chlorine-passivated Si(100)-2×1 surface with a single Cl on every dimer atom, surface Si atom (bonded to Cl and 2 Si, and to O of the adsorbate; 1.9 Å below the adsorbate-free surface's top heavy atom) beside reacted MeCHO (inserted into a surface Si-Si bond), surface coverage 0.85 nm⁻² | r2SCAN on r2SCAN+rVV10 geometries (remark: other products may be lower) | Si Bader charge (ground state): 1.49 e | atoms-in-molecules (AIM) charge on Si with the core vacancy present and its charge counted: 0.64 e
clean Rh(111), Si atom (bonded to N and 3 C; one of 2 alike) of intact adsorbed SiMe3(NHSiMe3), surface coverage 1.01 nm⁻² | r2SCAN on r2SCAN+rVV10 geometries (remark: at best metastable, as a reacted form is lower) | Si Bader charge (ground state): 2.88 e | atoms-in-molecules (AIM) charge on Si with the core vacancy present and its charge counted: 2.16 e | extra electrons in the adsorbate's Bader volumes with the core hole relative to the ground state (overestimate of charge transfer): 0.35 | spread of the Si 2p3/2 initial-state shifts across like atoms (highest minus lowest): 0.16 eV
tungsten carbide (P-6m2, No. 187), vacancy-mediated Si diffusion, on the C sublattice, in a pair with one C vacancy | r2SCAN | Q_Bader(Si), lowest-energy state: 0.20 e | local magnetic moment on Si in the most stable configuration: 0.0 μB | relaxation volume in the lowest-energy state: 9.0 Å³ | shortest Si-W distance in the lowest-energy state: 2.31 angstrom | shortest Si-C distance in the lowest-energy state: 2.85 angstrom
β-silicon nitride, N vacancy (V_N), q = -1, 3-fold coordinated N site, host N–Si bond lengths 1.73–1.74 Å | r2SCAN (remark: the vacancy's electrons may be shared out unevenly) | atoms-in-molecules (AIM) charge of one silicon atom 3.1 Å from the defect's center: 3.08 e | atoms-in-molecules (AIM) charge of one silicon atom 3.2 Å from the defect's center: 3.07 e | average Bader charge of 2 N atoms 3.2 Å from the defect center: -2.31 e | average Bader charge of 2 Si atoms 4.5 Å from the defect center: 3.09 e